vdW-DF run on 2H-tantalum(IV) selenide (P6₃/mmc, No. 194), Ge_{Ta}, sublattice concentration 1/8 (remark: doubtful: the cells may differ in a second way, such as a distortion that only some of them made, so their differences needn't come from the stated change) finished: DOS within ~0.4 eV of EF = 0.627 states/eV per atom
HSE06 run on ZrRuAu₂ (P4/mmm, No. 123) (remark: doubtful) finished: DOS within ~0.4 eV of EF = 0.138 states/eV per atom
LDA run on rock salt titanium(IV) carbide (Fm3̄m, No. 225), Cl_{C}, sublattice concentration 1/27 finished: DOS within ~0.4 eV of EF = 0.207 states/eV per atom
HSE06 run on HfNi₄Si₂ (P4₂/mnm, No. 136), neutral V_{Ni}, 28-atom supercell finished: DOS within ~0.4 eV of EF = 0.507 states/eV per atom
BEEF-vdW run on LaMo₆Se₈ (R3̄, No. 148) finished: DOS within ~0.4 eV of EF = 0.350 states/eV per atom
PBEsol run on CuTiGe (Pnma, No. 62), As_{Ge}, 12.5% As doping finished: DOS within ~0.4 eV of EF = 0.644 states/eV per atom
r²SCAN run on Hf₃Cu₄Si₄ (C2/m, No. 12) finished: DOS within ~0.4 eV of EF = 0.370 states/eV per atom
r²SCAN+rVV10 run on NbWMo₂Se₈ (Imm2, No. 44), neutral Mo_{Se} (site 4 of 4), 24-atom supercell finished: DOS within ~0.4 eV of EF = 0.144 states/eV per atom
vdW-DF-cx run on BiGaSnTe (R3m, No. 160) finished: DOS within ~0.4 eV of EF = 0.113 states/eV per atom
PBEsol run on RhAuP₂O₈ (C2/m, No. 12) finished: DOS within ~0.4 eV of EF = 0.444 states/eV per atom
HSE06 run on CaScPt2Ga2 (P-3m1) finished: DOS within ~0.4 eV of EF = 0.461 states/eV per atom
optB88-vdW run on Ta4W3Ir (Pmmm), Hf substituting for Ta (next to 8 W), 12.5% Hf finished: DOS within ~0.4 eV of EF = 0.569 states/eV per atom
rVV10 run on Pt₅S₅Se₄Te (P3m1, No. 156), neutral Oᵢ, 45-atom supercell finished: DOS within ~0.4 eV of EF = 0.273 states/eV per atom
r²SCAN-L run on ScPd₁₂Sn₃ (P4/mmm, No. 123) (remark: doubtful: the average over energy may be far from the value at the Fermi level itself, and can even change the other way) finished: DOS within ~0.4 eV of EF = 0.400 states/eV per atom
r²SCAN+SOC run on LaYSbBi (R3m) finished: DOS within ~0.4 eV of EF = 0.160 states/eV per atom
PBEsol run on Ti2CoAl2 (I4mm), neutral Al vacancy (4-fold site), 25-atom cell finished: DOS within ~0.4 eV of EF = 0.874 states/eV per atom
OFR2 run on Zr₅S₈ (C2/m, No. 12), neutral V_{Zr} (site 3 of 3), 26-atom supercell finished: DOS within ~0.4 eV of EF = 0.338 states/eV per atom
HSE06 run on Ni₃CuAl₄ (Im3̄m, No. 229) finished: DOS within ~0.4 eV of EF = 0.253 states/eV per atom
HSE06 run on Sc₄Ru₃Pd (P4/mmm, No. 123), Ag_{Pd}, sublattice concentration 1/4 finished: DOS within ~0.4 eV of EF = 0.384 states/eV per atom
rVV10 run on Mo₂V₂Se₇Te (Cm, No. 8), neutral vanadium self-interstitial, 24-atom supercell (remark: doubtful: the cells may differ in a second way, such as a distortion that only some of them made, so their differences needn't come from the stated change) finished: DOS within ~0.4 eV of EF = 0.572 states/eV per atom, degree of spin polarisation around EF = 12.42 %, net spin magnetization integrated over the cell = 1.524 μ_B, highest spin moment of any atom = 2.111 μ_B
r²SCAN run on Ti₄CN₂ (P1, No. 1) finished: DOS within ~0.4 eV of EF = 0.353 states/eV per atom
EV93 run on GaBPSb (Cm), Si substituting for P (next to 1 B), 1 in 6 finished: DOS within ~0.4 eV of EF = 0.115 states/eV per atom
HSE06 run on LaRuGe3 (I4mm), Si substituting for Ge (5-fold site), 1 in 15 finished: DOS within ~0.4 eV of EF = 0.300 states/eV per atom
r²SCAN run on Ta₂Nb₄As₃P₃ (Cm, No. 8), O_{P} (next to 5 Nb and 1 Ta), sublattice concentration 1/9 finished: DOS within ~0.4 eV of EF = 0.257 states/eV per atom
PBEsol run on Hf3Ir5B2 (P4/mbm), Pd substituting for Ir (12-fold site), 10% Pd finished: DOS within ~0.4 eV of EF = 0.397 states/eV per atom
HISS run on Sr₃Cu₂Fe₂As₄ (P3̄m1, No. 164) finished: DOS within ~0.4 eV of EF = 0.132 states/eV per atom, degree of spin polarisation around EF = -30.23 %, highest spin moment of any atom = 3.535 μ_B
PBEsol run on copper disulphide (R3̄m, No. 166), neutral Cu_{S}, 24-atom supercell finished: DOS within ~0.4 eV of EF = 0.389 states/eV per atom
SCAN+rVV10 run on Nb₂W₂S₇Te (P3m1, No. 156), neutral Oᵢ, 36-atom supercell finished: DOS within ~0.4 eV of EF = 0.356 states/eV per atom
HSE06 run on Y₂In₅Sn (Pbam, No. 55), neutral Oᵢ, 32-atom supercell finished: DOS within ~0.4 eV of EF = 0.374 states/eV per atom
PBEsol run on KBa3Nb4O12 (P4/mmm), Cl substituting for O (site 3 of 3), 1 in 24 finished: DOS within ~0.4 eV of EF = 0.244 states/eV per atom
HISS run on Sc₃RuGa₂Al₂Zn (Amm2, No. 38) finished: DOS within ~0.4 eV of EF = 0.490 states/eV per atom, formation energy referenced to the P6̄2m phases of Sc₃RuGa₂Al₃ and Sc₃RuGa₂Zn₃ = 0.931 meV/atom
PBEsol run on Ti₂TaRu₄Al (R3m, No. 160), neutral Ti_{Al}, 32-atom supercell finished: DOS within ~0.4 eV of EF = 0.264 states/eV per atom